Calculated properties

* BiSnBS4 in P21, (100) facet, terminated by half a plane of S over B: r2SCAN+rVV10 tensile surface stress averaged over directions -0.1 N/m
* BaP8 in P-1, (100) surface, ending in P over P: r²SCAN surface energy 0.52 J/m²
* fergusonite LuNbO4, Lu/Nb site exchange, charge: 0: r²SCAN energy to exchange two nearby atoms 2.25 eV
* NdBi2O4Br in P4/mmm, O-on-Br antisite (O_Br): r2SCAN with HSE06 band edges (remark: 4f levels left out) transition level above valence band (+1/-1) 0.89 eV, transition level below conduction band (+1/-1) 1.24 eV
* Ga4Sb3As in P-43m, As and Sb on each other's sites, charge: 0: r2SCAN+rVV10 energy to exchange two nearby atoms -0.15 eV
* BaGa4O7 in P63/m, (0001) facet, terminated by BaO over Ga and, on the other side, terminated by Ga over 3 O: r²SCAN mean surface energy 1.08 J/m², filled surface states above valence top 0.31 eV, mean tensile surface stress averaged over directions 0.8 N/m
* Sc2(SeO3)(SeO4)(TeO3) in P21/c, (10-1) surface, ending in half a plane of O over O, O, half a plane of O, 2 O, SeTe, O, Sc2O2, Se2O2, Sc2O2, O, SeTe, 2 O and 2 O, from the bulk band edges: r²SCAN electron affinity 3.52 eV
* m-HfO2, complex of an Al atom occupying a Hf lattice site and a Nb atom occupying a Hf lattice site (Al_Hf–Nb_Hf): PBE0 binding energy (positive if they attract) (Al_Hf(0) + Nb_Hf(+1) → Al_Hf–Nb_Hf(+1)) 0.20 eV, binding energy (positive if they attract) (Al_Hf(-1) + Nb_Hf(+1) → Al_Hf–Nb_Hf(0)) 0.43 eV, binding energy (positive if they attract) (Al_Hf(-1) + Nb_Hf(0) → Al_Hf–Nb_Hf(-1)) 0.07 eV, binding energy (positive if they attract) (Al_Hf(-1) + Nb_Hf(-1) → Al_Hf–Nb_Hf(-2)) -0.11 eV